Calculations on F_O in rutile (TiO₂) (charge 0, spin 1/2, about Cs symmetry, nucleus: Ti with 6 O at 1.91 to 2.03 Å, 3.54 Å from the atom with the most spin) with DD-PBE0 on HSE06 geometries (remark: hardly checked against measurements for such a metal; much of the isotropic part may be the PAW potential's error; the orbital term is left out, and may be large) yield an A_iso(⁴⁷Ti) of -3.21 MHz.